- Rb(H2SeO3)(HSeO3) [P212121]: r2SCAN formation energy relative to the convex hull 0.0 meV/atom, E_coh 3.58 eV per atom, D_calc 3.42 g/cm^3
- FrRbSe2 [P-62m]: r²SCAN+rVV10 formation energy relative to the convex hull 26 meV/atom, D_calc 4.55 g/cm^3, E_form (SOC) -1.084 eV per atom